First-principles data

With HISS, we obtain for interstitial Ta in diamond cubic Si in Fd-3m (net spin 1 μB at charge 0 and 0 μB at charge -1) (remark: this method missed its lab check) an acceptor level (0/-1) above Ev of 1.27 eV and an acceptor level (0/-1) below Ec of 0.15 eV. In experiments on Si (Fd-3m), the defect level below the conduction band is 0.22 eV (for Ta, acceptor, probably interstitial). With rev-vdW-DF2, we obtain for the elementary step *SiN → *N + *Si on Ir(111) (remark: this method missed its lab check) an activation barrier relative to the adsorbed reactant of 0.23 eV.